{"formula": "rock-salt cadmium sulfide", "case": "Bi dopant on a S site (Bi_S), 1 out of 16", "xc": "DFT (PBEsol)", "lattice constant a [Å]": 5.444, "mean distance from the doped site to its 6 nearest neighbours [Å]": 2.874, "change in volume per atom [%]": 2.969}
{"formula": "KCu4Se3", "sg": "P4/mmm, #123", "case": "Cs dopant on a K site (Cs_K), 1 out of 4", "xc": "DFT (r2SCAN)", "lattice constant a [Å]": 3.997, "lattice constant c [Å]": 9.977, "mean distance from the doped site to its 8 nearest neighbours [Å]": 3.537, "change in volume per atom [%]": 2.465}